formula, space group, case, method, remark, result
CaLaCrVO6, Pc, -, r2SCAN+U and HSE06, -, max. polar LO freq. 769 cm-1
PbB₂O₃F₂, "P31m, No. 157", -, r²SCAN, -, Pb phonon band center 78 cm-1; B phonon band center 847 cm-1; O phonon band center 578 cm-1; F phonon band center 356 cm-1
BiNi2ScO6, R3, -, r2SCAN+U, -, Bi phonon band center 157 cm-1; Ni phonon band center 223 cm-1; Sc phonon band center 269 cm-1; O phonon band center 426 cm-1
BaV3O8, P-1, -, r2SCAN+U, -, distance between the nearest vanadium and oxygen atoms 1.66 Å; distance between the nearest barium and oxygen atoms 2.91 Å
cubic In₂ZnS₄, -, -, r²SCAN, -, hole Fröhlich polaron binding energy 69 meV; Fröhlich binding energy for electrons 22 meV
InSe3, P1, at 300 K, r2SCAN+rVV10, -, frequency at 50% cumulative lattice thermal conductivity for 100 nm grains 32 cm-1; frequency at 90% cumulative lattice thermal conductivity for 100 nm grains 73 cm-1
sudburyite (PdSb), -, -, PBEsol + spin-orbit coupling, -, T_c assuming an effective Coulomb repulsion μ* of 0.10 1.4 K; T_c assuming an effective Coulomb repulsion μ* of 0.16 0.48 K
Zn4V2O9, P21, -, r²SCAN, signs depend on the cell's orientation, piezoelectric stress constant (e14) -0.07 C/m²; piezoelectric stress constant (e16) 0.16 C/m²; piezoelectric stress constant (e21) 0.20 C/m²; piezoelectric stress constant (e22) 0.31 C/m²; piezoelectric stress constant (e23) 0.19 C/m²; piezoelectric stress constant (e25) -0.45 C/m²
Ti₃Na₂O₇, "P2₁/m, No. 11", temperature: 300 K, r²SCAN, -, third-order force as a percentage of the second-order force for classical thermal displacements 15; % of heat-carrying phonon scattering from 4ph processes 21; percentage of lattice thermal conductivity from wave-like tunnelling 39
hydroxylborite (Mg₃BO₆H₃), -, -, r²SCAN, -, maximum phonon wavenumber 3806 cm-1; highest Γ-point LO phonon wavenumber 3806 cm-1; mean vibrational frequency 739 cm-1; Debye temp. (from avg. phonon frequency) 1417 K; largest gap in the phonon spectrum 2455 cm-1; zero-point vibrational energy 137.4 meV atom⁻¹
SrWF5, C2/c, -, r2SCAN+U, -, maximum phonon wavenumber 588 cm-1; highest Γ-point LO phonon wavenumber 587 cm-1; mean vibrational frequency 233 cm-1; Debye temp. (from avg. phonon frequency) 448 K; largest gap in the phonon spectrum 65 cm-1; zero-point vibrational energy 43.4 meV atom⁻¹
YAgC₂O₆, "C2/c, No. 15", -, r²SCAN, -, energy above the ground-state hull 9 meV atom⁻¹; cohesive energy (E_coh) 5.87 eV per atom; theoretical density 4.28 g/cc